Computed values

Formula & Space group & System & Theory & Remark & Isotropic component of the ¹⁷⁷Hf hyperfine tensor [MHz] & Dipolar ¹⁷⁷Hf hyperfine coupling constant T (A∥ = a$_{iso}$ + 2T) [MHz] \\
\hline
polar orthorhombic hafnium dioxide & Pca2$_1$ & pair made of a substitutional La impurity at the Hf site and a substitutional Y impurity at the Hf site, charge -1, spin 1/2, about C1 symmetry, nucleus: Hf with 7 O at 2.03 to 2.27 Å, 2.06 Å from the atom with the most spin & PBEsol on HSE06 geometries & this charge is never the stable one; the electron may be partly the host's own; the isotropic part lacks core polarization & -17.9 & -0.56 \\